Simulation summary

crystal & symmetry & system & method & remark & result & expt. \\
\hline
Na3Ag3Bi2 & R-3m & - & AM05 & - & formation energy from the elements -0.2 eV per atom & - \\
O3 W1 & P6/mmm & in the UO3 lattice & DFT (PBEsol) & - & reflectivity at 589 nm 48.87 %; n at 589 nm 4.411; extinction coefficient κ (λ = 589 nm) 2.287; n at 193 nm 1.312; extinction coefficient κ (λ = 193 nm) 1.629 & unstrained O3 W1 (P21/c): refractive index = 2.5 (single crystal, 298 K, mean of principal indices, modified Chaulnes method) \\
Rb2TeCl4Br2 & I4/mmm & - & AM05 & - & calculated band gap 2.3 eV & - \\
Np1 Pt1 & Cmcm & +2% equibiaxial strain in (001) & DFT-LDA & - & electronic density of states near the Fermi level (within about 0.2 eV) 4.049 states/eV per atom; mean magnitude of the group velocity on the Fermi surface 0.963 10⁵ m/s; near-EF spin polarization 83.56 %; maximum local spin moment 3.390 μ_B & - \\
Mn2IrCo2PdAl2 & P4mm & - & DFT (PBEsol) & - & volume 13 Å³ per atom & - \\
Au3 W1 & P6_3/mmc & - & r2SCAN meta-GGA & - & density ρ 18.86 g/cm^3; nearest-neighbor distance averaged over all atoms 2.805 Å; lattice parameter a 5.899 Å; c-axis length 4.529 Å; avg. NN distance at the Au site (12 neighbors) 2.896 Å & - \\
Rb2Na2Au2SbP & Pm & - & PET-MAD-S 1.6+D3(BJ) (machine-learned potential) & - & frequency of the lowest Γ-point optical mode (negative values denote imaginary frequencies) 48.20 cm-1 & - \\
Co4 Cu1 Ni1 Ru6 & P3m1 & - & r2SCAN+rVV10 & - & electronic density of states near the Fermi level (within about 0.4 eV) 0.822 states/eV per atom; near-EF spin polarization -29.52 %; maximum local spin moment 2.022 μ_B & - \\
C4H12CuN2O4 & P2_1/c & at a pressure of 0.5 GPa & rVV10 & doubtful: two programs disagree under rVV10 & electron effective mass m* 4.46 m_e & - \\
Cr2 S6 Ti1 & C2/m & uniaxial [010] strain of -0.75% & r2SCAN+rVV10 & - & volume 18 Å³ per atom & - \\
Ga1 Hf1 S2 & R-3m & - & r2SCAN meta-GGA & - & density ρ 5.546 g/cm^3; nearest-neighbor distance averaged over all atoms 2.604 Å; lattice parameter a 3.533 Å; c-axis length 25.95 Å; avg. NN distance at the Ga site (2 neighbors) 2.830 Å & - \\
ordered Ga0.4Al0.6P & Cm & +1.5% [100] uniaxial strain, lateral dimensions fixed & r2SCAN meta-GGA & - & median optical transition energy 5.064 eV; strain energy per atom 2.421 meV/atom; axial stress under uniaxial loading (tensile positive) 2.607 GPa & - \\